DFT results

low-density a-InGaZnO<sub>4</sub> model with ρ = 4.75 g·cm⁻³, O atom (bonded to 1 In, 1 Ga and 1 Zn at 1.80 to 2.10 Å), no defects, quench #6; HSE06 on r2SCAN geometries (remark: such values missed their lab check; a learned potential made the glass); C_Q (e²qQ/h) of ¹⁷O: -4.46 MHz